r2SCAN+U predicts that BiFe7(PO4)8(10-1) surface (space group P1, no. 1) (remark: perhaps lowered by a distortion) has an E_surf of 0.62 J m-2.

r2SCAN+U gives CuNi7Ta16O48(01-1) surface (space group P-1, no. 2) an E_surf of 1.35 J m-2.

r2SCAN+rVV10 predicts that Sr2RuN2(001) surface (space group I4/mmm, no. 139) has an E_surf of 0.76 J m-2.

r²SCAN gives Y2InGe2(211) surface (space group P4/mbm, no. 127) an E_surf of 0.88 J m-2.

r²SCAN predicts that GdRhTe(100) surface (space group F-43m, no. 216) has an E_surf of 0.98 J m-2.

r²SCAN predicts that Ti3ZnO(001) surface (space group Cmcm, no. 63) has an E_surf of 2.03 J m-2.

r²SCAN predicts that ThPt2Zn4(211) surface (space group P4_2/mnm, no. 136) has an E_surf of 1.28 J m-2.

r²SCAN predicts that full-Heusler ScCo2Ge(110) surface has an E_surf of 1.67 J m-2.

r²SCAN gives Ni27ZnSi26(111) surface (space group Pm-3m, no. 221) (without spin polarization) an E_surf of 0.78 J m-2.

r2SCAN+rVV10 predicts that the (01-11) surface of hexagonal Gd2O2S (space group P-3m1) has an E_surf of 0.95 J m-2.

r²SCAN predicts that Zn16Si7CO40(001) surface (space group Cm, no. 8) has an E_surf of 0.85 J m-2.

r²SCAN gives W7Mo24Cr(331) surface (space group Fm-3m, no. 225) (without spin polarization) an E_surf of 3.33 J m-2.

r²SCAN predicts that the (100) surface of Ba2Ag2Te3 (space group C2/m) has an E_surf of 0.31 J m-2.

r²SCAN gives AgRuTe4(111) surface (space group P2/m, no. 10) an E_surf of 0.33 J m-2.

r2SCAN+rVV10 gives the (102) surface of Ga4GeSb2Te (space group I-4) an E_surf of 0.71 J m-2.

GGA-PBEsol predicts that tetragonal pentavanadium trisilicide(111) surface has an E_surf of 2.74 J m-2.

r²SCAN gives SrTi2O5(001) surface (space group Pnma, no. 62) an E_surf of 0.92 J m-2.

r²SCAN predicts that the (101) surface of MgZnGe2P4 (space group I-4) has an E_surf of 0.85 J m-2.

r²SCAN gives the (100) surface of MoSi2-type Hf2Cu (space group I4/mmm) an E_surf of 2.25 J m-2.

r2SCAN+rVV10 gives the (210) surface of ErCu4Ag (space group F-43m) an E_surf of 1.95 J m-2.

r2SCAN+rVV10 predicts that Pb8Sn7WTe16(20-1) surface (space group Cm, no. 8) has an E_surf of 0.35 J m-2.

r2SCAN+rVV10 gives Zr24P8H(201) surface (space group P2, no. 3) an E_surf of 2.10 J m-2.

r²SCAN predicts that RbBiSiS4(10-3) surface (space group P2_1/c, no. 14) (remark: perhaps lowered by a distortion) has an E_surf of 0.19 J m-2.

r²SCAN gives Nb2Mo(110) surface (space group I4/mmm, no. 139) an E_surf of 2.53 J m-2.